According to HSE, Ba2MgAu (space group P4/mmm, No. 123) has a formation energy of -0.35 eV per atom.
At the MACE-MPA-0 (machine-learned potential) level, MgAlGaSnAs4 (space group I-4, No. 82) (remark: without LO-TO splitting) shows a highest zone-center phonon frequency of 316 cm⁻¹.